* cadmium magnesium chloride CdMgCl4, two-dimensional crystal: HSE06 computed smallest valence-to-conduction band gap at the same k-point 5.657 eV
* rhombohedral tin silicide SnSi4 (#166), +1.2% (10-10) biaxial strain: revPBE (remark: doubtful: the gap is so narrow that the bands may be crossed or inverted) computed smallest valence-to-conduction band gap at the same k-point 0.184 eV
* AgH4GaO4 (P2/m): r²SCAN+D3(BJ) computed smallest valence-to-conduction band gap at the same k-point 1.464 eV
* monoclinic tin titanium oxide SnTi2O6 (#5), +0.5% (001) biaxial strain: PBEsol computed smallest valence-to-conduction band gap at the same k-point 3.672 eV
* orthorhombic Sn2S3Se (#44): vdW-DF computed smallest valence-to-conduction band gap at the same k-point 0.814 eV
* BiSbSeTe2 (P21/m): LDA (remark: doubtful: the gap is so narrow that the bands may be crossed or inverted) computed smallest valence-to-conduction band gap at the same k-point 0.215 eV
* monoclinic Ge4S2SeTe (#6), -2% uniaxial strain parallel to [100]: HSE06@PBE computed smallest valence-to-conduction band gap at the same k-point 1.106 eV
* trigonal indium aluminum nitride In5AlN6 (#156): PBEsol+D3 (remark: doubtful: the gap is so narrow that the bands may be crossed or inverted) computed smallest valence-to-conduction band gap at the same k-point 0.092 eV
* orthorhombic potassium rubidium gold oxide KRbAu2O4 (#38): PBEsol computed smallest valence-to-conduction band gap at the same k-point 1.932 eV
* Ga3Al3As5Sb (P3m1): HSE06 computed smallest valence-to-conduction band gap at the same k-point 0.557 eV
* orthorhombic In2AlSbAs2 (#44): HSE06 computed smallest valence-to-conduction band gap at the same k-point 1.001 eV
* Cu2CdSnO4 (C2/m), +1.5% biaxial strain in the (001) plane: HSEsol computed smallest valence-to-conduction band gap at the same k-point 1.611 eV